Calculations on Cu3RbO2 (space group P-3m1, no. 164) with PBE0-1/3 yield a calculated smallest valence-to-conduction band gap at the same k-point of 4.243 eV.